Q: What does r²SCAN+rVV10 give for a neutral $\mathrm{V_{Ge}}$ center in orthorhombic CuGeO$_3$ (space group #51) (Ge-rich chemical potentials)?
A: The formation energy E$_f$ is 7.92 eV.

Task: estimate the r2SCAN result for a neutral Ti vacancy in Ba5ScTi4O15 (space group Cm) (site 2a at 0.1 0 0.46, Ti-rich).
Answer: formation energy E$_f$ 11.99 eV

Task: estimate the r2SCAN result for a neutral $\mathrm{v_{Ag}}$ center in ε-Ag$_2$V$_4$O$_{11}$ (space group #12) (Ag-rich chemical potentials).
Answer: formation energy E$_f$ 1.55 eV

Q: What does r2SCAN give for a neutral $\mathrm{v_{Fe}}$ center in Heusler Fe$_2$VGa (Fe-rich chemical potentials)?
A: The formation energy E$_f$ is 1.08 eV.

Q: What does r2SCAN give for a neutral $\mathrm{V_{Se}}$ center in tetragonal ordered BeTe$_{0.6}$Se$_{0.4}$ (space group #119) (Se-rich chemical potentials)?
A: The formation energy E$_f$ is 5.41 eV.

Q: What does r2SCAN give for a neutral $\mathrm{V_{O}}$ center in delafossite AgScO$_2$ (O-rich chemical potentials)?
A: The formation energy E$_f$ is 4.76 eV.

Task: estimate the r²SCAN+rVV10 result for a neutral $\mathrm{V_{Bi}}$ center in tetradymite Bi$_2$Te$_2$S (Bi-rich chemical potentials) (remark: ends as Te on Bi's site beside a vacancy of Te).
Answer: formation energy E$_f$ 2.33 eV

Task: estimate the r2SCAN result for a neutral Li vacancy in Li2RhF6 (space group P42/mnm) (Li-rich).
Answer: formation energy E$_f$ 5.87 eV

Q: What does r2SCAN give for a neutral $\mathrm{V_{La}}$ center in tetragonal LaPt$_2$Si$_2$ (space group #129) (La-rich chemical potentials)?
A: The formation energy E$_f$ is 4.80 eV.

Q: What does r²SCAN+U give for a neutral $\mathrm{V_{Ni}}$ center in rhombohedral Sr$_3$NiRhO$_6$ (space group #167) (Ni-rich chemical potentials)?
A: The formation energy E$_f$ is 2.08 eV.

Q: What does r2SCAN give for a neutral $\mathrm{V_{O}}$ center in alumotantite (AlTaO$_4$) (Wyckoff 8d, x = 0.23, y = 0.19, z = 0.08, oxygen-rich growth)?
A: The formation energy E$_f$ is 7.01 eV.

Q: What does r2SCAN give for a neutral $\mathrm{V_{S}}$ center in stannite Cu$_2$HgSnS$_4$ (S-rich chemical potentials)?
A: The formation energy E$_f$ is 1.38 eV.

Q: What does r2SCAN give for a neutral $\mathrm{V_{B}}$ center in hexagonal CaRh$_3$B$_2$ (space group #191) (B-rich chemical potentials)?
A: The formation energy E$_f$ is 0.98 eV.

Q: What does r2SCAN give for a neutral $\mathrm{V_{F}}$ center in rhombohedral Sn$_3$(PO$_4$)F$_3$ (space group #146) (F-rich chemical potentials)?
A: The formation energy E$_f$ is 4.88 eV.

Task: estimate the r²SCAN+U result for a neutral O vacancy in Ni3(O2)4 (space group R-3) (site 6c at 0 0 0.09, O-rich).
Answer: formation energy E$_f$ 1.07 eV

Q: What does r²SCAN+rVV10 give for a neutral Sb vacancy in Ba5Sb4 (space group Cmce) (site 8f at 0 0.11 0.61, Sb-rich)?
A: The formation energy E$_f$ is 2.21 eV.